DFT results

PBEsol ΔSCF on r2SCAN+rVV10 geometries gives a Hf atom (in C13H17Hf; bonded to 11 C, and to O of the surface) of the adsorbed product of the step O-H* + Hf(MeCp)2Me(OMe) → O-Hf(MeCp)2Me* + MeOH on hydroxylated m-HfO2(-111) slab with 2.3 singly coordinated and 2.3 bridge-bonded OH groups per nm² of surface (θ = 0.76 nm⁻²) (remark: its lab check passed, but had no case like this; the product may have lower forms; less sure for a transition metal in a compound) a XPS chemical shift of Hf 4f7/2 from the substrate component of -0.65 eV. HSE06 ΔSCF on r2SCAN+rVV10 geometries predicts that a Hf atom (in C12H15HfO; bonded to O and 10 C, and to O of the surface) of the adsorbed product of the step O-Hf(MeCp)2(OMe)* + H2O → O-Hf(MeCp)2(OH)* + MeOH (earlier: Hf(MeCp)2Me(OMe) binds at O-H and loses Me as CH4) on α-cristobalite SiO2(101) with 4.9 single silanols per nm² (coverage 0.61 per nm²) (remark: not checked against measurements; the product may have lower forms; less sure for a transition metal in a compound) has a core-level Hf 4f7/2 binding-energy shift (relative to Hf bonded to O and 11 C in gaseous Hf(MeCp)2Me(OMe)) of 1.15 eV.